DFT results

## tetragonal VHfZrNbO8 in I-4, at 6 gigapascals
DFT-LDA results
total magnetic moment per atom: 0.17 μ_B/atom

## rhombohedral Co2Ni2Cu in R3m
DFT (PBEsol) results
total magnetic moment per atom: 0.84 μ_B/atom